Q: What does PBEsol ΔSCF on r2SCAN+rVV10 geometries give for an O atom (in CO; bonded to C) of the adsorbed product of the step Ru(dmbd)(CO)3 → Ru(dmbd)(CO)2* + CO* (dmbd = 2,3-dimethylbutadiene) on clean (0001) surface of cobalt (coverage 1.19 × 10¹⁴ cm⁻²) (remark: not checked against measurements; the product may have lower forms)?
A: The core-level O 1s binding-energy shift (relative to O bonded to C in gaseous Ru(dmbd)(CO)3, after adding the adsorbate-free surface's work function) is -3.25 eV.

Task: estimate the HSE06 ΔSCF on r2SCAN geometries result for an O atom (neighbours Ga at 2.00 Å (which has 5 O), In at 2.11 Å (4 O), Zn at 2.14 Å (4 O), In at 2.26 Å (5 O); 2.76 Å from the defect) at an O vacancy (charge +2; the missing O was bonded to 2 In, 1 Ga and 1 Zn; nearest metals Ga at 2.0 Å, Zn at 2.0 Å, In at 2.2 Å, In at 2.7 Å and In at 2.8 Å) in low-density a-InGaZnO₄ model with ρ = 5.53 g·cm⁻³ (remark: not checked against measurements; a learned potential made the glass; without the cell's charged background, about 0.2 eV higher per unit of positive charge).
Answer: core-level O 1s binding-energy shift (relative to its element's mean in the defect-free film) 0.44 eV

Task: estimate the r2SCAN ΔSCF result for an O atom (of a hydroxyl; neighbours Zn at 1.98 Å (which has 5 O), Zn at 1.99 Å (4 O); H at 0.973 Å; 0.97 Å from the defect) at interstitial H (charge -1; as a hydroxyl; nearest metals Zn at 2.2 Å, Zn at 2.4 Å, Zn at 2.4 Å, Ga at 2.6 Å and In at 2.9 Å) in amorphous In-Ga-Zn oxide (In:Ga:Zn = 1:1:4) (remark: a learned potential made the glass; it may ionize in a larger cell; metals trap two of the electrons, and in HSE06 such forms are almost never as stable as charge +1; without the cell's charged background, about 0.2 eV higher per unit of positive charge).
Answer: core-level O 1s binding-energy shift (relative to its element's mean in the defect-free film) 0.93 eV

Q: What does HSE06 ΔSCF on r2SCAN geometries give for W_Ga in monoclinic gallium oxide (charge +3, on the Ga site with 6 O at 1.94 to 2.07 Å, atom: O with 1 W at 1.94 Å and 3 Ga at 1.95 to 2.26 Å, 1.9 Å from the defect) (remark: such values missed their lab check)?
A: The core-level O 1s binding-energy shift (relative to the same site in the perfect crystal) is 1.65 eV and the core-level O 1s binding-energy shift (relative to the mean over O's sites in the perfect crystal) is 1.75 eV.

Q: What does r2SCAN ΔSCF give for an O atom (neighbours Zn at 1.89 Å (which has 3 O), In at 2.18 Å (5 O), In at 2.27 Å (5 O), In at 2.27 Å (5 O); 2.61 Å from the defect) at an O vacancy (charge +2; the missing O was bonded to 2 In and 2 Zn; nearest metals Zn at 2.3 Å, In at 2.6 Å, Zn at 2.8 Å, In at 2.8 Å and Ga at 3.1 Å) in amorphous In-Ga-Zn oxide (In:Ga:Zn = 5:1:3) (remark: not checked against measurements; a learned potential made the glass; includes a lasting rearrangement of the glass; without the cell's charged background, about 0.2 eV higher per unit of positive charge)?
A: The core-level O 1s binding-energy shift (relative to its element's mean in the defect-free film) is 1.04 eV.

Task: estimate the HSE06 ΔSCF result for an O atom (bonded to 4 Hf at 2.08 to 2.25 Å; 2.2 Å into the amorphous HfO2 from the SiO2/HfO2 interface nearest the channel's lower face) in a stack of HfO₂ on (001) Si with a nitrided SiO₂ IL (remark: atoms' shifts narrowly missed their lab check; one small model of the interface; includes this model's interface dipole).
Answer: core-level O 1s binding-energy shift (relative to the mean line inside the amorphous SiO2 on the channel's upper face) -0.62 eV

Q: What does r2SCAN ΔSCF on HSE06 geometries give for an O atom (bonded to 2 Si at 1.64 Å and 1 Y at 2.52 Å; 1.3 Å into the amorphous SiO2 from the interface) in a stack of amorphous SiO₂ capped with amorphous Y₂O₃ (remark: atoms' shifts narrowly missed their lab check; one small model of the interface; includes this model's interface dipole)?
A: The core-level O 1s binding-energy shift (relative to the mean line inside the amorphous Y2O3) is 3.69 eV.

Task: estimate the PBEsol ΔSCF on r2SCAN+rVV10 geometries result for an O atom (bonded to C, and to Hf of the surface) of intact adsorbed benzaldehyde on amorphous HfO2 with 6.7 OH per nm² (coverage 0.84 per nm²) (remark: not checked against measurements; one small patch, and a learned potential made the glass).
Answer: core-level O 1s binding-energy shift (relative to O bonded to C in gaseous benzaldehyde) -0.40 eV

Q: What does LAK ΔSCF on r2SCAN geometries give for an O atom (of a hydroxyl; neighbours Zn at 1.97 Å (which has 5 O), In at 2.25 Å (6 O); H at 0.983 Å; 0.98 Å from the defect) at interstitial H (charge +1; as a hydroxyl; nearest metals Ga at 2.3 Å, Zn at 2.5 Å, In at 2.5 Å, Ga at 2.6 Å and Zn at 2.9 Å) in amorphous oxide with a metal composition of In:Ga:Zn = 2:1:2 (remark: a learned potential made the glass; without the cell's charged background, about 0.2 eV higher per unit of positive charge)?
A: The core-level O 1s binding-energy shift (relative to its element's mean in the defect-free film) is 1.35 eV.

Task: estimate the r2SCAN ΔSCF result for Mg on Zr's site in monoclinic ZrO2 (P21/c) (charge 0, atom: O with 1 O at 1.49 Å, 1 Mg at 2.06 Å and 1 Zr at 2.22 Å, 2.1 Å from the defect) (remark: such values missed their lab check).
Answer: core-level O 1s binding-energy shift (relative to the same site in the perfect crystal) 2.18 eV, core-level O 1s binding-energy shift (relative to the mean over O's sites in the perfect crystal) 1.96 eV, initial-state part of the O 1s shift (relative to the same site in the perfect crystal) 1.89 eV and final-state (screening) part of the O 1s shift (relative to the same site in the perfect crystal) 0.29 eV

Task: estimate the HSE06 ΔSCF on r2SCAN+rVV10 geometries result for an O atom (in O4Ru; bonded to Ru, and to Si of the surface) of reacted RuO4 (turned into CH3O4Ru (with CH3 from the slab, on Si)) on amorphous SiO2 with 2.1 OSiMe3 and 2.1 OH per nm² (coverage 0.69 × 10¹⁴ cm⁻²) (remark: not checked against measurements; one small patch, and a learned potential made the glass; the surface is metastable, as it has a lower form; other products may be lower).
Answer: core-level O 1s binding-energy shift (relative to O bonded to Ru in gaseous RuO4) -2.97 eV

Q: What does HSE06 ΔSCF give for an O atom (bonded to 2 Si at 1.59 to 1.65 Å with an angle of 164°; 1.6 Å from the defect's centre; 0.4 Å into the amorphous SiO2 from the interface) at a Si dangling bond (backed by two Si and one O) (charge +1; 1.0 Å into the Si0.75Ge0.25 from the interface) in a stack of SiO2 on Si0.75Ge0.25(001) strained to Si (remark: atoms' shifts narrowly missed their lab check; one small model of the interface; the alloy is an ordered stand-in)?
A: The core-level O 1s binding-energy shift (relative to the mean line inside the amorphous SiO2 without the defect) is -0.14 eV.

Task: estimate the PBEsol ΔSCF on HSE06 geometries result for an O atom (bonded to 2 Si at 1.63 to 1.65 Å with an angle of 136°; 2.8 Å from the defect's centre; 1.9 Å into the amorphous SiO2 from the interface) at a Si dangling bond (backed by three O) with added SH (charge 0; 3.3 Å into the amorphous SiO2 from the interface) in a stack of SiO₂/Si(001) stack (remark: atoms' shifts narrowly missed their lab check; one small model of the interface).
Answer: core-level O 1s binding-energy shift (relative to the mean line inside the amorphous SiO2 without the defect) -0.48 eV, initial-state part of the O 1s shift (relative to the mean line inside the amorphous SiO2 without the defect) 0.22 eV and final-state (screening) part of the O 1s shift (relative to the mean line inside the amorphous SiO2 without the defect) -0.70 eV

Task: estimate the r2SCAN ΔSCF result for Hᵢ-Oᵢ in c-indium oxide (charge +1, atom: O with 1 O at 1.49 Å and 3 In at 2.16 to 2.25 Å, bonded to the defect's own O) (remark: such values missed their lab check).
Answer: core-level O 1s binding-energy shift (relative to the perfect crystal) 2.74 eV, initial-state part of the O 1s shift (relative to the perfect crystal) 2.37 eV and final-state (screening) part of the O 1s shift (relative to the perfect crystal) 0.37 eV

Task: estimate the HSE06 ΔSCF on r2SCAN geometries result for Sc_Al in alpha-alumina (charge 0, atom: O with 3 Al at 1.84 to 1.98 Å and 1 Sc at 2.13 Å, 2.1 Å from the defect) (remark: such values missed their lab check).
Answer: core-level O 1s binding-energy shift (relative to the perfect crystal) -0.23 eV

Q: What does LAK ΔSCF on r2SCAN geometries give for an O atom (neighbours Zn at 1.86 Å (which has 4 O), Zn at 1.90 Å (4 O), Zn at 1.92 Å (4 O); 3.65 Å from the defect) at interstitial H (charge -1; as H on metal; nearest metals Zn at 1.7 Å, Zn at 1.7 Å, Zn at 2.5 Å, Zn at 2.7 Å and Zn at 2.8 Å) in amorphous indium zinc oxide with an atomic In:Zn ratio of 1:3 (remark: not checked against measurements; a learned potential made the glass; usually not the lowest form at this charge; without the cell's charged background, about 0.2 eV higher per unit of positive charge)?
A: The core-level O 1s binding-energy shift (relative to its element's mean in the defect-free film) is -0.92 eV.

Q: What does r2SCAN ΔSCF give for an O atom (neighbours Zn at 1.89 Å (which has 3 O), Zn at 1.99 Å (4 O), Zn at 2.09 Å (4 O), In at 2.17 Å (5 O); 2.84 Å from the defect) at an O vacancy holding one H (charge +1; as H on metal; the missing O was bonded to 1 In, 1 Ga and 1 Zn; nearest metals Ga at 1.8 Å, In at 2.1 Å, Zn at 2.4 Å, In at 3.2 Å and Zn at 3.3 Å) in amorphous oxide with a metal composition of In:Ga:Zn = 4:2:3 (remark: not checked against measurements; a learned potential made the glass; without the cell's charged background, about 0.2 eV higher per unit of positive charge)?
A: The core-level O 1s binding-energy shift (relative to its element's mean in the defect-free film) is 0.13 eV.

Q: What does r2SCAN ΔSCF give for an O atom (neighbours Zn at 1.96 Å (which has 4 O), In at 1.99 Å (4 O), In at 2.07 Å (5 O)) in amorphous oxide with a metal composition of In:Ga:Zn = 3:2:1 (no defects, quench #2) (remark: not checked against measurements; a learned potential made the glass)?
A: The core-level O 1s binding-energy shift (relative to its element's mean in the defect-free film) is 0.05 eV.

Task: estimate the LAK ΔSCF on r2SCAN geometries result for an O atom (neighbours Ga at 1.84 Å (which has 4 O), Ga at 1.86 Å (4 O), In at 2.17 Å (5 O)) in amorphous In-Ga oxide (In:Ga = 1:1) (defect-free, quenched sample 3) (remark: not checked against measurements; a learned potential made the glass).
Answer: core-level O 1s binding-energy shift (relative to its element's mean in the defect-free film) 0.18 eV

Task: estimate the PBEsol ΔSCF on HSE06 geometries result for an O atom (bonded to 2 Si at 1.67 to 1.71 Å and 2 Hf at 2.47 to 2.52 Å; 0.3 Å into the amorphous SiO2 from the interface) in a stack of orthorhombic HfO₂(100) slab supported on non-crystalline SiO₂ (remark: atoms' shifts narrowly missed their lab check; one small model of the interface; includes this model's interface dipole).
Answer: core-level O 1s binding-energy shift (relative to the mean line inside the orthorhombic HfO2) 2.38 eV, initial-state part of the O 1s shift (relative to the mean line inside the orthorhombic HfO2) 1.44 eV and final-state (screening) part of the O 1s shift (relative to the mean line inside the orthorhombic HfO2) 0.94 eV

Task: estimate the PBEsol ΔSCF on HSE06 geometries result for an O atom (bonded to 2 Si at 1.66 Å with an angle of 118°; 2.6 Å from the defect's centre; 0.9 Å into the amorphous SiO2 from the interface at the Si face (0001) of 4H-SiC) at an O vacancy (charge 0; 0.9 Å into the amorphous SiO2 from the interface at the Si face (0001) of 4H-SiC) in a stack of nitrided SiO2 on the polar faces of 4H-SiC (remark: atoms' shifts narrowly missed their lab check; one small model of the interface).
Answer: core-level O 1s binding-energy shift (relative to the same atom without the defect) -0.25 eV, initial-state part of the O 1s shift (relative to the same atom without the defect) 0.00 eV and final-state (screening) part of the O 1s shift (relative to the same atom without the defect) -0.25 eV

Q: What does r2SCAN ΔSCF on r2SCAN+rVV10 geometries give for an O atom (bonded to C, and to Ir of the surface) of intact adsorbed hexafluoroacetylacetone (enol) on 0.25 ML O(fcc)/Ir(111)-(2×2) (coverage 0.98 × 10¹⁴ cm⁻²) (remark: not checked against measurements; a bond of the surface opens)?
A: The core-level O 1s binding-energy shift (relative to O bonded to C in gaseous Hhfac, after adding the adsorbate-free surface's work function) is -1.88 eV, the initial-state part of the O 1s shift (relative to O bonded to C in gaseous Hhfac, after adding the adsorbate-free surface's work function) is 1.30 eV and the final-state (screening) part of the O 1s shift (relative to O bonded to C in gaseous Hhfac, after adding the adsorbate-free surface's work function) is -3.18 eV.

Q: What does r2SCAN ΔSCF give for an O atom (neighbours In at 2.10 Å (which has 5 O), In at 2.12 Å (6 O), In at 2.26 Å (6 O), In at 2.28 Å (5 O); 3.62 Å from the defect) at interstitial H (charge -1; as H on metal; nearest metals Zn at 1.7 Å, In at 2.1 Å, Ga at 2.2 Å, In at 3.2 Å and In at 3.7 Å) in amorphous oxide with a metal composition of In:Ga:Zn = 4:1:1 (remark: not checked against measurements; a learned potential made the glass; usually not the lowest form at this charge; includes a lasting rearrangement of the glass; without the cell's charged background, about 0.2 eV higher per unit of positive charge)?
A: The core-level O 1s binding-energy shift (relative to its element's mean in the defect-free film) is 0.06 eV.

Task: estimate the PBEsol ΔSCF on r2SCAN geometries result for N_O in wurtzite zinc oxide (P6₃mc, No. 186) (charge -1, atom: O with 4 Zn at 1.95 to 2.02 Å, 3.2 Å from the defect) (remark: such values missed their lab check).
Answer: core-level O 1s binding-energy shift (relative to the perfect crystal) -0.51 eV